Calculated properties

[PBE0-D3(BJ)//ωB97X-D3(BJ)] gas-phase reaction SiI3CH3 + HI → SiI4 + CH4 (remark: the same calculation in ωB97M-V missed its lab check on activation energies): activation enthalpy at 298 K (from separated reactants, singlet path) = 192.9 kJ/mol
[r²SCAN-D4//ωB97X-D3(BJ) (ωB97X-V for some structures)] gas-phase ligand-exchange reaction Co(CH2CHCH2)(CO)3 + AlH(CH3)2 → CoH(CO)3 + Al(CH2CHCH2)(CH3)2 (remark: not checked against measurements; the saddle lies below the separated products): activation enthalpy at 298 K (from separated reactants, singlet path) = 70.3 kJ/mol
[PBE0-D3(BJ)//ωB97X-D3(BJ)] gas-phase protonolysis of MeCpPtMe3 by CH3CH2OH, giving Pt(CH3CH2O)(CH3)3 and MeCpH, MeCpH: 1-methylcyclopentadiene (remark: the same calculation in ωB97M-V missed its lab check on activation energies; the saddle lies below the separated products): activation enthalpy at 298 K (from separated reactants, singlet path) = 74.2 kJ/mol
[PBE0-D3(BJ)//ωB97X-D3(BJ)] homogeneous gas-phase silylation step CrO2Cl2 + Si2Cl6 → CrO2(SiCl3)Cl + SiCl4 (remark: not checked against measurements): activation enthalpy at 298 K (from separated reactants, singlet path) = 208.2 kJ/mol
[r²SCAN-D4//ωB97X-D3(BJ)] gas-phase protolysis Cu(iPr-amd) + HN(CH3)2 → Cu(N(CH3)2) + HiPr-amd, HiPr-amd: N,N'-diisopropylacetamidine, iPr-amd: N,N'-diisopropylacetamidinate (remark: the same calculation in ωB97M-V missed its lab check on activation energies; the saddle lies below the separated products): activation enthalpy at 298 K (from separated reactants, singlet path) = -110.7 kJ/mol
[CCSD(T)//ωB97X-D3(BJ)] gas-phase reaction WOCl4 + PH3 → WO(PH2)Cl3 + HCl (remark: the same calculation in ωB97M-V missed its lab check on activation energies; its basis overbinds saddles with such heavy atoms, so the barrier is probably too low): activation enthalpy at 298 K (from separated reactants, singlet path) = 68.5 kJ/mol
[PBE0-D3(BJ)//ωB97X-D3(BJ)] gas-phase abstraction Ru(cod)(CO)3 + NH2 → Ru(cyclo[CH2CH2CHCHCH2CHCHCH])(CO)3 + NH3, cod: 1,5-cyclooctadiene (remark: the same calculation in ωB97M-V missed its lab check on activation energies): activation enthalpy at 298 K (from separated reactants, doublet path) = -5.5 kJ/mol
[r²SCAN-D4//ωB97X-D3(BJ)] gas-phase abstraction Ti(CH3CH(CH3)O)4 + H → Ti(CH3CH(CH2)O)(CH3CH(CH3)O)3 + H2 (remark: the same calculation in ωB97M-V missed its lab check on activation energies): activation enthalpy at 298 K (from separated reactants, doublet path) = 9.6 kJ/mol
[ωB97M-V//ωB97X-D3(BJ)] vapor-phase reaction of the acetylacetonate complex Cu(acac) with CH3OH yielding CuH(CH3O)(acac), acac: acetylacetonate (remark: this method missed its lab check on activation energies; the saddle lies below the product): activation enthalpy at 298 K (from separated reactants, singlet path) = 110.7 kJ/mol
[ωB97M-V//ωB97X-D3(BJ)] gas-phase protolysis TaHCp2(OH)2 + H2O → TaCp2(OH)3 + H2 (remark: this method missed its lab check on activation energies): activation enthalpy at 298 K (from separated reactants, singlet path) = 72.5 kJ/mol
[r²SCAN-D4//ωB97X-D3(BJ)] vapor-phase protolysis Rh(cod)Cp + PH3 -> Rh(PH2)(cod) + CpH, cod: 1,5-cyclooctadiene (remark: the same calculation in ωB97M-V missed its lab check on activation energies; the saddle lies below the separated products): activation enthalpy at 298 K (from separated reactants, singlet path) = 82.7 kJ/mol
[CCSD(T)//ωB97X-D3(BJ)] gas-phase oxidative addition CuCp + HCl → CuHCpCl (remark: the same calculation in ωB97M-V missed its lab check on activation energies; a large T1 diagnostic; its basis overbinds saddles with such heavy atoms, so the barrier is probably too low): activation enthalpy at 298 K (from separated reactants, triplet path) = 167.6 kJ/mol
[PBE0-D3(BJ)//ωB97X-D3(BJ)] Ti(CH3)Cl2 + CH3Cl abstraction channel of the gas-phase Ti(CH3)Cl3 + CH3 reaction (remark: the same calculation in ωB97M-V missed its lab check on activation energies; the saddle lies below the separated products): activation enthalpy at 298 K (from separated reactants, doublet path) = 46.1 kJ/mol
[ωB97M-V//ωB97X-D3(BJ)] gas-phase ligand-exchange reaction TaH2Br3 + SiH4 → TaH3Br2 + SiH3Br (remark: not checked against measurements): activation enthalpy at 298 K (from separated reactants, singlet path) = 75.8 kJ/mol
[PBE0-D3(BJ)//ωB97X-D3(BJ)] the gas-phase protolysis Ru(OH)2Cl2 + H2O → Ru(OH)3Cl + HCl (remark: the same calculation in ωB97M-V missed its lab check on activation energies; the saddle lies below the separated products): activation enthalpy at 298 K (from separated reactants, singlet path) = -13.9 kJ/mol
[ωB97M-V//ωB97X-D3(BJ)] the gas-phase silylation Zr(N(CH3)2)4 + Si2H6 → Zr(N(CH3)2)3(SiH3) + SiH3N(CH3)2 (remark: not checked against measurements): activation enthalpy at 298 K (from separated reactants, singlet path) = 38.6 kJ/mol
[r²SCAN-D4//ωB97X-D3(BJ)] gas-phase reaction SiH(CH3)3 + PH3 → CH3SiH(CH3)PH2 + CH4 (remark: the same calculation in ωB97M-V missed its lab check on activation energies): activation enthalpy at 298 K (from separated reactants, singlet path) = 253.7 kJ/mol
[r²SCAN-D4//ωB97X-D3(BJ)] gas-phase reaction SiHCl(CH3)2 + H2 → SiH2ClCH3 + CH4 (remark: the same calculation in ωB97M-V missed its lab check on activation energies): activation enthalpy at 298 K (from separated reactants, singlet path) = 262.7 kJ/mol
[ωB97M-V//ωB97X-D3(BJ)] the gas-phase protolysis Ti(OH)2Cl2 + H2O → Ti(OH)3Cl + HCl (remark: this method missed its lab check on activation energies): activation enthalpy at 298 K (from separated reactants, singlet path) = 25.2 kJ/mol
[PW6B95-D3(BJ)//ωB97X-D3(BJ) (ωB97X-V for some structures)] gas-phase oxidative addition Ru(PhEt) + PH3 → RuH(PhEt)(PH2), PhEt: ethylbenzene (remark: the same calculation in ωB97M-V missed its lab check on activation energies): activation enthalpy at 298 K (from separated reactants, singlet path) = -116.4 kJ/mol
[PW6B95-D3(BJ)//ωB97X-D3(BJ)] the gas-phase abstraction Al(C2H5)3 + O → Al(CH3CH)(C2H5)2 + OH (remark: the same calculation in ωB97M-V missed its lab check on activation energies; the saddle lies below the separated products): activation enthalpy at 298 K (from separated reactants, triplet path) = -161.8 kJ/mol
[CCSD(T)//ωB97X-D3(BJ)] gas-phase reaction B(CH3)3 + CH3SH → B(CH3)2(SCH3) + CH4 (remark: the same calculation in ωB97M-V missed its lab check on activation energies): activation enthalpy at 298 K (from separated reactants, singlet path) = 85.6 kJ/mol
[RPBE//PBE0-D3(BJ)] gas-phase reaction CF2C(OH)CHC(CF3)OH → CF2CCHC(CF3)O + H2O (remark: the same calculation in ωB97M-V missed its lab check on main-group barriers): activation enthalpy at 298 K (one step) = 148.0 kJ/mol
[PW6B95-D3(BJ)//ωB97X-D3(BJ)] the gas-phase oxidative addition Ru(CH3)Cp(CO) + CH3OH → RuH(CH3O)(CH3)Cp(CO) (remark: the same calculation in ωB97M-V missed its lab check on activation energies): activation enthalpy at 298 K (from separated reactants, singlet path) = 37.2 kJ/mol
[PW6B95-D3(BJ)//ωB97X-D3(BJ)] the gas-phase reaction Hf(CH3)2Cp2 + Si(OH)3(Si(OH)3) → Hf(Si(OH)3)(CH3)2Cp + Si(OH)3(cyclo[CHCHCHCHCH]), second reactant: a molecular model of an oxygen vacancy, which is an Si-Si bond; surface modeled: silica (remark: not checked against measurements; the saddle lies below the separated products; another of the model's groups binds in the highest saddle, which may lie too low; part of the path wasn't followed, so the barrier may be higher; a far lower saddle may exist): activation enthalpy at 298 K (from separated reactants, singlet path) = 123.2 kJ/mol
[r²SCAN-D4//ωB97X-D3(BJ)] gas-phase protolysis Ni(EtCp)2 + HI → Ni(EtCp)I + EtCpH, EtCpH: 1-ethylcyclopentadiene (remark: the same calculation in ωB97M-V missed its lab check on activation energies): activation enthalpy at 298 K (from separated reactants, triplet path) = 22.8 kJ/mol
[PBE0-D3(BJ)//ωB97X-D3(BJ)] gas-phase protolysis MgCp2 + HCl → MgCpCl + CpH (remark: the same calculation in ωB97M-V missed its lab check on activation energies; a lower saddle may exist): activation enthalpy at 298 K (from separated reactants, singlet path) = 10.9 kJ/mol
[PBE0-D3(BJ)//ωB97X-D3(BJ)] gas-phase silylation Co(acac)2 + Si2H6 → Co(SiH3)(acac) + SiH3OC(CH3)(CHC(CH3)(O)), acac: acetylacetonate (remark: not checked against measurements; the saddle lies below the separated products): activation enthalpy at 298 K (from separated reactants, quartet path) = 112.0 kJ/mol
[PW6B95-D3(BJ)//ωB97X-D3(BJ)] gas-phase reaction SnH2Cl2 + H2 → SnH3Cl + HCl (remark: the same calculation in ωB97M-V missed its lab check on activation energies): activation enthalpy at 298 K (from separated reactants, singlet path) = 170.1 kJ/mol
[PBE0-D3(BJ)//ωB97X-D3(BJ)] gas-phase reaction Ru(C2H5)Cp(CO)2 + SiH(OSiH3)3 → RuH(C2H5)(CO)2 + Si(OSiH3)3(cyclo[CHCHCHCHCH]), second reactant: a molecular model of a hydride; surface modeled: silica (remark: not checked against measurements): activation enthalpy at 298 K (from separated reactants, singlet path) = 169.3 kJ/mol
[r²SCAN-D4//ωB97X-D3(BJ)] Zn(CH3CH)(C2H5) + NH3 abstraction channel of the gas-phase Zn(C2H5)2 + NH2 reaction (remark: the same calculation in ωB97M-V missed its lab check on activation energies): activation enthalpy at 298 K (from separated reactants, doublet path) = -3.4 kJ/mol
[r²SCAN-D4//ωB97X-D3(BJ)] gas-phase protolysis TaH3Cp2 + HCOOH → TaH2(HCOO)Cp2 + H2 (remark: the same calculation in ωB97M-V missed its lab check on activation energies): activation enthalpy at 298 K (from separated reactants, singlet path) = 72.4 kJ/mol